Simulation summary

With OFR2, we obtain for MgSnTe₂ (space group R3̄m, #166) (1.5 GPa) an electronic density of states near the Fermi level (within about 0.2 eV) of 0.022 states/eV per atom.